DFT results

According to DFT (PBEsol), the band of the Si-Si stretch of SiH3 bonded to Si (mixed with the Ge-Si stretch of SiH2 bonded to Ge and Si; one mode per cell) at the reacting site after the step Si2H6(g) → Si2H5* + H* (at two bonded surface atoms (bare Ge and bare Ge)) on otherwise H-terminated Si(110) (1.3 nm² supercell) (remark: the product may have lower forms) has a mean length of the stretching bonds of 2.340 Å.
According to DFT (PBEsol), the band of the O-H stretch of OH bonded to Si (2 modes per cell) at the reacting site before the step O-H* + Hf(MeCp)2Me(OMe) → O-Hf(MeCp)2(OMe)* + CH4 on low-cristobalite SiO2(101) (single-silanol coverage: 4.9 nm⁻²) (1.6 nm² supercell) has a mean length of the stretching bonds of 0.979 Å.
According to rev-vdW-DF2, the band of the Si-N stretch of NH2 bonded to Si (mixed with the motion of the slab's own bonds; 4 modes per cell) at the reacting site before the step N-H* + MoF6 → N-MoF5* + HF on β-phase Si3N4 (0001) surface with areal densities of 6.0 NH2/nm² and 6.0 NH/nm² (1.5 nm² supercell) has a mean length of the stretching bonds of 1.741 Å.
According to r2SCAN+rVV10, the band of the O-H stretch of hydrogen-bonded OH bonded to two Al (the 4th highest in wavenumber of 4 such; one mode per cell) at the reacting site before the step O-H* + O-MoF5* → (O)2MoF4* + HF (earlier: MoF6 binds at O-H and loses F as HF) on surface-hydroxylated α-Al2O3(0001) with bridge-bonded OH at an areal density of 15.3 nm⁻² (1.4 nm² supercell) has a mean length of the stretching bonds of 0.973 Å, a Cartesian force constant between the bond's two atoms (along the bond) of 44.0 eV/Å² and a hydrogen-bond length from H to O of 2.07 Å.
According to r2SCAN+rVV10, the band of the Ge-H stretch of GeH bonded to three Ge (one mode per cell) at the reacting site before the step AsH3(g) + H* → AsH2* + H2(g) (at a surface Ge atom) on H-covered Ge(111) (1.2 nm² cell) has a mean length of the stretching bonds of 1.545 Å and a Cartesian force constant between the bond's two atoms (along the bond) of 14.6 eV/Å².
At the r2SCAN+rVV10 level, the band of the antisymmetric Al-N stretch of N bonded to two Al and Mo (mixed with the skeletal bend at Mo bonded to Cl, N and two O; one mode per cell) at the reacting site after the step MoO2Cl2 → MoO2Cl* + Cl* on bare AlN(10-10) (0.9 nm² supercell) (remark: the product may have lower forms) shows a mean length of the stretching bonds of 1.891 Å, a Cartesian force constant between the bond's two atoms (along the bond) of 8.4 eV/Å² and a share of the named motion in the band of 59 %.